Calculated properties

| Crystal | System | Method | Result |
|---|---|---|---|
| transition state for the gas-phase ligand-exchange reaction ZrH2F2 + SiH4 → ZrH3F + SiH3F | reaction path with spin multiplicity 1 | ωB97X-D3(BJ) | length of the forming Si–F bond 1.80 angstrom; forming-bond Si-F Mayer BO 0.65 |
| RuF5···SiH3N(CH3)2 reactant complex on the gas-phase ligand-exchange pathway to Ru(N(CH3)2)F4 + SiH3F | S = 3/2 | ωB97X-D3(BJ) | Si–F distance (bond formed in the reaction) 2.66 angstrom; silicon-fluorine bond order from Mayer analysis for the bond that the reaction forms 0.08 |
| the gas-phase protolysis SiF4 + (CH3)3CNH2 → SiF3NHC(CH3)3 + HF | - | ωB97X-D3(BJ) | first reactant's reacting Si–F bond length 1.57 angstrom; MBO(Si–F) for the reacting bond in the first reactant 1.20; Si partial charge in the first reactant (Hirshfeld scheme) 0.69 e; length of the reacting H–N bond in the second reactant 1.02 angstrom; MBO(H–N) for the reacting bond in the second reactant 0.99 |
| the first intermediate in the aqueous cleavage of the Si-F bond of Si(OH)3-F by acid hydrolysis with H3O⁺ | 6 further explicit waters, etchant at 1 mol/L, associative path; at this point: adduct | B3LYP-D4/C-PCM | Si-F bond distance (bond to the leaving group) 1.705 angstrom |
| SiF(NH2)3 + NH3 → Si(NH2)4 + HF protolysis transition state in the gas phase | reaction path with spin multiplicity 1 | ωB97X-D3(BJ) | distance between the Si and F atoms of the bond being broken 2.31 angstrom; MBO of the breaking Si–F bond 0.30; distance between the H and N atoms of the bond being broken 1.12 angstrom; MBO of the breaking H–N bond 0.71; length of the forming Si–N bond 1.86 angstrom; forming-bond Si-N Mayer BO 0.81 |
| transition state for the gas-phase ligand-exchange reaction NbH2F3 + SiH4 → NbH3F2 + SiH3F | reaction path with spin multiplicity 1 | ωB97X-D3(BJ) | length of the forming Si–F bond 1.75 angstrom; forming-bond Si-F Mayer BO 0.69 |